First-principles data

Formula & Space group & Case & Method & Mean distance to the closest neighbouring atom [Å] & Slab thickness between the outermost nuclei [Å] & Minimum nearest-neighbour distance [Å] \\
\hline
wurtzite zinc sulphide(10-10) & - & slab thickness = 13.1 Å & DFT-PBEsol & 2.277 & 11.28 & 2.197 \\
FeB-type HfSi & Pnma & (100) surface, 17.2 Å film & DFT-PBE & 2.574 & 15.60 & 2.439 \\